We ran rSCAN on HfMoN2Ti2 in C2 (remark: doubtful: it includes the strain energy of another functional's geometry) and found that its mixing energy relative to Ti3MoN2 and Hf3MoN2 in the Imm2 structure is 2.022 meV atom⁻¹.